Simulation summary

- Mg2 O7 Sr1 Ti2 (#1): SevenNet-0 (machine-learned potential) bulk modulus K 119 GPa
- Co2 V1 (#71), at the lattice parameters of VPt2: DFT (LDA) (remark: doubtful) total magnetic moment per atom 0.58 Bohr magnetons per atom